[SevenNet-l3i5 (machine-learned potential)] InGa3P2Sb2 (No. 6): heat of formation = -0.2 eV per atom
[LDA] K2AgIrCl6 (No. 164) (remark: doubtful: it includes the strain energy of another functional's geometry): heat of formation = -1.2 eV per atom
[LDA] Sn2TeSe4S2 (No. 5): heat of formation = -0.2 eV per atom
[GGA-PBEsol] Nb2Ga3Pd3 (No. 21): heat of formation = -0.3 eV per atom